Calculated properties

compound & space group & case & theory & remark & surface energy [J/m²] \\
\hline
RbPS$_3$ & Immm & (1 1 0) surface, 16.1 Å thick film & DFT-LDA & doubtful: it includes the strain energy of another functional's geometry & 0.1 \\
intermetallic Mg$_3$Pd$_2$Ag$_3$ & P$\bar{6}$2m & (10$\bar{1}$0) surface, 6.3 Å thick film & HSE06 hybrid DFT & doubtful: it includes the strain energy of another functional's geometry & 1.2 \\